Computed values

Formula; Symmetry; Case; Theory; Remark; Isotropic ²⁹Si hyperfine parameter A_iso [MHz]; Axial spin-dipolar term b of the ²⁹Si A-tensor (A∥ = a_iso + 2b) [MHz]
diamond cubic Si; Fd-3m; Al on Si's site next to Zn on Si's site, charge 0, spin 1/2, about Cs symmetry, nucleus: Si with 3 Si at 2.32 to 2.37 Å and 1 Zn at 2.39 Å, with the most spin, mean of 2 alike; hybrid DFT (HSE06); "the cell is far too small for this state; the isotropic part lacks core polarization"; -35.9; -17.8